Computed values

| crystal | symmetry | case | functional | remark | volume per atom [A^3/atom] |
|---|---|---|---|---|---|
| AlNbC2 | P3m1 | - | PBEsol | - | 11.8 |
| GaInPAs | C2 | C2 order | PBE | - | 25.0 |
| InB2N3 | Fmm2 | - | LDA | - | 10.5 |
| barium ditelluride | I4/mcm | -1% biaxial strain in the (001) plane | PBE | - | 39.4 |
| Mo3HfN4 | P2/m | - | BLYP | - | 11.0 |
| Sr3MnV2O9 | P1 | - | PBE+U | - | 12.8 |
| barium hexafluorostannate | R-3 | - | CHGNet 0.3.0 (machine-learned potential) | doubtful: it relaxed to a cell whose proportions differ from the given one's by over 8% | 20.0 |
| AuPd | R-3m | +1.2% biaxial strain in the (10-10) plane | PET-MAD-S 1.6 (machine-learned potential) | - | 16.4 |